compound; space group; case; theory; remark; result
HfTiVN₃; P3m1; (10-10) plane strained biaxially by +1.6%, remaining dimensions unchanged; PET-OMat-S (machine-learned potential); -; "strain energy per atom 8.723 meV atom⁻¹; average of the two in-plane principal stresses (tension taken as positive) 8.310 GPa"
IrPtSi₂; Pmn2₁; shear strain of +1.5% between the [010] and [100] directions; SevenNet-l3i5 (machine-learned potential); -; "strain energy per atom -0.031 meV atom⁻¹; shear stress τ 0.039 GPa"
Zn₆S₃SeTe₂; P3m1; (0001) plane strained biaxially by -1.6%; Stillinger-Weber (force field); -; "strain energy per atom 7.851 meV atom⁻¹; average of the two in-plane principal stresses (tension taken as positive) -3.427 GPa"
hexagonal Mg₂Ni; -; (11-20) plane strained biaxially by -0.5%; EAM (force field); doubtful: it relaxed to a cell whose proportions differ from the given one's by over 8%; "strain energy per atom 0.224 meV atom⁻¹; average of the two in-plane principal stresses (tension taken as positive) -0.383 GPa"
SnSi₁₁; C222; (001) plane strained biaxially by +1.5%, remaining dimensions unchanged; PET-MAD-S 1.6 (machine-learned potential); -; "strain energy per atom 5.000 meV atom⁻¹; average of the two in-plane principal stresses (tension taken as positive) 3.154 GPa"
BiSbSTe2; Cm; +1.6% biaxial strain in the (100) plane, other dimensions held; PBE+D3(BJ); -; "strain energy per atom 4.604 meV atom⁻¹; average of the two in-plane principal stresses (tension taken as positive) 1.525 GPa"
CuPt-ordered In₀.₅Ga₀.₅Sb; -; (0001) plane strained biaxially by -1.2%; GGA-PBE; -; "strain energy per atom 2.754 meV atom⁻¹; average of the two in-plane principal stresses (tension taken as positive) -1.094 GPa"
MgCdSnGeO6; R3; -3% biaxial strain in the (0001) plane; PET-OMat-S (machine-learned potential); -; "strain energy per atom 22.80 meV atom⁻¹; average of the two in-plane principal stresses (tension taken as positive) -10.92 GPa"